Computed values

a-InGaZnO$_{4}$ (cooling rate 270 K/ps), O atom (bonded to 2 In and 1 Zn; 3.04 Å from the defect) at an O vacancy (charge 0; the missing O was bonded to 2 In and 2 Zn; nearest metals Zn at 1.7 Å, In at 1.9 Å, In at 2.1 Å, Zn at 2.6 Å and Zn at 3.2 Å) | HSE06 on r²SCAN geometries (remark: such values missed their lab check; a learned potential made the glass) | ¹⁷O NMR quadrupolar coupling parameter C_Q: 4.54 MHz